Calculated properties

r²SCAN+rVV10 gives neutral Fe on the Si site (Fe<sub>Si</sub>) in rhombohedral ordered FeSi<sub>0.75</sub>Ge<sub>0.25</sub> (space group R3, rhombohedral) (cell size N<sub>atoms</sub> = 32) (remark: doubtful: the moment doesn't fit the electron count, so bands are partly filled on this k-mesh) a M<sub>tot</sub> per cell of 23.18 μ_B and a largest local magnetic moment (spin contribution) of 2.940 μ_B. r²SCAN+rVV10 gives an ultrathin sheet of monoclinic WSTe (space group Pm, monoclinic) (1-layer slab) (remark: doubtful) a WF of 4.54 eV.